TiSn2SSe5 (P3m1, No. 156), [11-20] axis strained uniaxially by -1.5% by r2SCAN+D3(BJ) → energy relative to the unstrained structure 2.072 meV per atom, uniaxial stress (+ tensile, − compressive) -1.773 GPa